r2SCAN run on Hf5Ga2Sb (space group I4/mcm) finished: mean imaginary dielectric constant ε₂ due to interband transitions at wavelengths of 800 to 2500 nm = 31